HSE06 + one-dimensional multiphonon theory predicts that Mg on Si's site in 3C-SiC (F-43m) (net spin 1 μB at charge -1 and 0 μB at charge -2) (remark: from an extrapolated curve; other routes probably dominate; such values missed their lab check badly, and real capture can be far faster) has a direct multiphonon capture cross-section at 300 K (hole capture at charge -2) of 1.3e-16 cm², a direct multiphonon capture cross-section at 150 K (hole capture at charge -2) of 2e-16 cm², a direct multiphonon capture cross-section at 450 K (hole capture at charge -2) of 1.6e-16 cm², a direct multiphonon capture coefficient at 300 K (hole capture at charge -2) of 1.2e-09 cm³/s and an activation energy of the capture cross-section near 300 K (hole capture at charge -2) of 0.00 eV.
HSE06 + one-dimensional multiphonon theory gives silicon on the hafnium site neighboring silicon on the hafnium site in baddeleyite-type hafnia (spin magnetic moments of 0 and 1 μB in charge states 0 and -1, respectively) (remark: one charge is never the lowest (negative U); one vibration describes it poorly; from an extrapolated curve; such values missed their lab check badly, and real capture can be far faster) a direct multiphonon capture cross-section at 300 K (electron capture at charge 0) of 1.7e-23 cm², a direct multiphonon capture cross-section at 450 K (electron capture at charge 0) of 6.1e-21 cm², a direct multiphonon capture coefficient at 300 K (electron capture at charge 0) of 1.6e-16 cm³/s and an activation energy of the capture cross-section near 300 K (electron capture at charge 0) of 0.44 eV.
DD-r2SCAN + one-dimensional multiphonon theory with HSE06 coupling gives interstitial Ru in zinc-blende GaAs (F-43m) (net spin 0 μB at charge +2 and 1 μB at charge +1) (remark: the carrier changes its orbital on the way; other routes probably dominate; such values missed their lab check badly, and real capture can be far faster) a direct multiphonon capture cross-section at 300 K (hole capture at charge +1) of 7.7e-19 cm².
HSE06 + one-dimensional multiphonon theory predicts that the nitrogen vacancy neighboring zinc on the aluminum site in 2H-aluminum nitride (spin magnetic moments of 0 and 1 μB in charge states 0 and -1, respectively) (remark: such values missed their lab check badly, and real capture can be far faster) has a direct multiphonon capture cross-section at 300 K (electron capture at charge 0) of 1.3e-15 cm², a direct multiphonon capture cross-section at 150 K (electron capture at charge 0) of 2e-15 cm², a direct multiphonon capture cross-section at 450 K (electron capture at charge 0) of 9.3e-16 cm², a direct multiphonon capture coefficient at 300 K (electron capture at charge 0) of 2.7e-08 cm³/s and an activation energy of the capture cross-section near 300 K (electron capture at charge 0) of -0.02 eV.
r2SCAN + one-dimensional multiphonon theory with HSE06 coupling gives mercury on the aluminum site in alpha-aluminum oxide (R-3c) (spin magnetic moments of 0 and 1 μB in charge states -1 and -2, respectively) (remark: from an extrapolated curve; such values missed their lab check badly, and real capture can be far faster) a direct multiphonon capture cross-section at 300 K (electron capture at charge -1) of 2.6e-16 cm².
r2SCAN + one-dimensional multiphonon theory with HSE06 coupling predicts that magnesium on the silicon site neighboring hafnium on the silicon site in beta-silicon nitride (spin magnetic moments of 1 and 0 μB in charge states -1 and -2, respectively) (remark: from an extrapolated curve; other routes probably dominate; near or past the s-wave limit, so it only shows fast capture; such values missed their lab check badly, and real capture can be far faster) has a direct multiphonon capture cross-section at 300 K (hole capture at charge -2) of 5.1e-14 cm².
HSE06 + one-dimensional multiphonon theory gives P on Ge's site next to P on Ge's site in diamond-cubic Ge (Fd-3m) (net spin 1 μB at charge +1 and 0 μB at charge 0) (remark: the pair isn't bound at some charges; other routes probably dominate; depends on where the coupling is taken; such values missed their lab check badly, and real capture can be far faster) a direct multiphonon capture cross-section at 300 K (hole capture at charge 0) of 2.2e-21 cm², a direct multiphonon capture cross-section at 150 K (hole capture at charge 0) of 9.5e-22 cm², a direct multiphonon capture cross-section at 450 K (hole capture at charge 0) of 2.9e-21 cm², a direct multiphonon capture coefficient at 300 K (hole capture at charge 0) of 4.2e-14 cm³/s and an activation energy of the capture cross-section near 300 K (hole capture at charge 0) of 0.02 eV.
DD-r2SCAN + one-dimensional multiphonon theory with HSE06 coupling gives Ti on Ga's site next to a vacancy of O in beta-Ga2O3 (C2/m) (on the Ga site with 6 O neighbours at a mean 2.00 Å and the O site with 3 Ga neighbours at a mean 1.87 Å, net spin 1 μB at charge +2 and 0 μB at charge +1, in a metastable form at charge +2) (remark: one charge is never the lowest (negative U); the pair isn't bound at some charges; other routes probably dominate; such values missed their lab check badly, and real capture can be far faster) a direct multiphonon capture cross-section at 300 K (electron capture at charge +2) of 7.5e-18 cm².
r2SCAN + one-dimensional multiphonon theory with HSE06 coupling predicts that arsenic on the oxygen site in wurtzite zinc oxide (P63mc) (spin magnetic moments of 1 and 0 μB in charge states 0 and -1, respectively) (remark: other routes probably dominate; such values missed their lab check badly, and real capture can be far faster) has a direct multiphonon capture cross-section at 300 K (electron capture at charge 0) of 6.8e-19 cm².
HSE06 + one-dimensional multiphonon theory gives phosphorus on the silicon site neighboring phosphorus on the silicon site in alpha-quartz silica (P3221) (spin magnetic moments of 1 and 0 μB in charge states +1 and 0, respectively) (remark: one charge is never the lowest (negative U); one vibration describes it poorly; from an extrapolated curve; other routes probably dominate; such values missed their lab check badly, and real capture can be far faster) a direct multiphonon capture cross-section at 300 K (electron capture at charge +1) of 6.6e-17 cm², a direct multiphonon capture cross-section at 150 K (electron capture at charge +1) of 3e-17 cm², a direct multiphonon capture cross-section at 450 K (electron capture at charge +1) of 1.7e-16 cm², a direct multiphonon capture coefficient at 300 K (electron capture at charge +1) of 1.1e-09 cm³/s and an activation energy of the capture cross-section near 300 K (electron capture at charge +1) of 0.05 eV.
HISS + one-dimensional multiphonon theory with HSE06 coupling gives germanium on the hafnium site in hafnium silicate (I41/amd) (spin magnetic moments of 1 and 0 μB in charge states +1 and 0, respectively) (remark: other routes probably dominate; such values missed their lab check badly, and real capture can be far faster) a direct multiphonon capture cross-section at 300 K (hole capture at charge 0) of 1.7e-17 cm².
DD-r2SCAN + one-dimensional multiphonon theory with HSE06 coupling predicts that a zirconium self-interstitial in m-zirconium dioxide (spin magnetic moments of 1 and 0 μB in charge states +3 and +2, respectively) (remark: other routes probably dominate; such values missed their lab check badly, and real capture can be far faster) has a direct multiphonon capture cross-section at 300 K (electron capture at charge +3) of 1.9e-17 cm².
HISS + one-dimensional multiphonon theory with HSE06 coupling gives the nitrogen vacancy neighboring germanium on the gallium site in wurtzite gallium nitride (P63mc) (total magnetic moment 0 μB for q = +2 and 1 μB for q = +1, metastable configuration at q = +1) (remark: the pair isn't bound at some charges; from an extrapolated curve; such values missed their lab check badly, and real capture can be far faster) a direct multiphonon capture cross-section at 300 K (electron capture at charge +2) of 3.5e-14 cm².
HISS + one-dimensional multiphonon theory with HSE06 coupling predicts that mercury on the indium site in bixbyite indium(III) oxide (Ia-3) (In site type: 6 × O at mean 2.19 Å, spin polarization 1 μB at q = 0 and 0 μB at q = -1) (remark: other routes probably dominate; such values missed their lab check badly, and real capture can be far faster) has a direct multiphonon capture cross-section at 300 K (electron capture at charge 0) of 6.7e-21 cm².
r2SCAN + one-dimensional multiphonon theory with HSE06 coupling predicts that the gallium vacancy neighboring tin on the gallium site in IGZO (P2/m) (cation-ordered structure, total magnetic moment 1 μB for q = -1 and 0 μB for q = -2) (remark: one charge is never the lowest (negative U); such values missed their lab check badly, and real capture can be far faster) has a direct multiphonon capture cross-section at 300 K (electron capture at charge -1) of 4.3e-20 cm².
DD-r2SCAN + one-dimensional multiphonon theory with HSE06 coupling predicts that C on La's site in hexagonal La2O3 (P-3m1) (net spin 1 μB at charge -4 and 0 μB at charge -5) (remark: the same atoms are lower as another defect; an unsure charge correction; the repulsion is overstated; such values missed their lab check badly, and real capture can be far faster) has a direct multiphonon capture cross-section at 300 K (electron capture at charge -4) of 6.1e-19 cm².